Simulation summary

DFT-r2SCAN gives ordered Si0.5Ge0.3Sn0.2 [Cm] (remark: doubtful: the gap is so narrow that the bands may be inverted) an electron band mass of 0.21 m_0.
DFT-r2SCAN gives a (010)-oriented surface of Ti3V2C5 [C2/m] (8.4 Å thick film) a workfunction of 4.18 eV.
DFT (LDA) predicts that a (010)-oriented surface of NaO [Immm] (4.8 Å thick film) (remark: doubtful: it includes the strain energy of another functional's geometry) has a γ_surf of 0.52 J/m2.
r2SCAN+D3(BJ) gives NbNi2Te2Se [P21/m] an electronic density of states near the Fermi level (within about 0.4 eV) of 0.544 states/eV per atom.
BEEF-vdW gives Hf substituting for Pb in β-PbO [Pbcm] (1 in 16) a calculated largest Eg near the Fermi energy of 1.455 eV and a calculated energy gap between occupied and unoccupied states of 0.438 eV. In the lab, undoped PbO (massicot (β), Pbcm) shows a band gap of 2.8 eV (approximate value).
DFT-HSE06 predicts that the neutral phosphorus vacancy (V_P) (site 5 of 6) in In5Ga3P6As2 [Pm] (32-atom simulation cell, with respect to the elemental phases) (remark: doubtful: it includes the strain energy of another functional's geometry) has a defect formation energy of 2.61 eV.
DFT-r2SCAN predicts that neutral ruthenium on the indium site (Ru_In) in RuIn2BiO8 [Cmmm] (cell size N_atoms = 24) (remark: doubtful: the cells may be in different spin or electronic states, so their differences needn't come from the stated change) has a total spin moment per cell of 6.972 μB and a highest spin moment of any atom of 1.640 μB.
DFT-PBEsol predicts that YNi4InAl2 [C2/m] has an atomic volume of 15.3 Å³ per atom.
DFT-PBEsol predicts that the (10-10) surface of CoMoP2 [P63/mmc] (14.2 Å film) has a γ_surf of 2.24 J/m2.
r2SCAN+SOC gives lead on the gallium site (Pb_Ga) (site 2 of 3) in Mg2NiGa8 [Cmmm] (site fraction 1/24) an electronic density of states near the Fermi level (within about 0.4 eV) of 0.349 states/eV per atom.
HISS gives a (110)-oriented surface of Sc4AgCu [P4/mmm] (9.1 Å thick film) a calculated energy gap of 0.00 eV.
DFT-r2SCAN gives boron on the carbon site (B_C) (site 6 of 7) in Hf2Ta3Nb2C7 [I4mm] (dopant: B, 14.3%) an electronic density of states near the Fermi level (within about 0.4 eV) of 0.293 states/eV per atom.
DFT-r2SCAN predicts that a slab model of the (11-20) surface of Y3C (around 7 angstroms thick, outermost yttrium swapped out for lutetium) has a workfunction of 2.95 eV.
DFT-PBEsol gives Sr substituting for Ba in Ba2Mg6In [C2/m] (1 in 8) an electronic density of states near the Fermi level (within about 0.4 eV) of 0.626 states/eV per atom.
DFT-r2SCAN predicts that phosphorus on the carbon site (P_C) (site 2 of 4) in Ta3Nb4C7 [R-3m] (dopant: P, 14.3%) has a length of lattice vector a of 3.189 Å, a c of 56.81 Å, an average bond length at the dopant site (6 nearest neighbors) of 2.631 Å and a change in cell volume per atom of 6.422 %.
DFT-HSE06 gives a neutral Rh-on-Si antisite in NbRh5Si [P4/mmm] (28-atom cell) an electronic density of states near the Fermi level (within about 0.4 eV) of 0.622 states/eV per atom.